| Formula | Symmetry | System | Functional | Static dielectric constant |
|---|---|---|---|---|
| HgBe3S3Se | R3m | +2% uniaxial strain along [11-20] | DFT (r2SCAN) | 10.5 |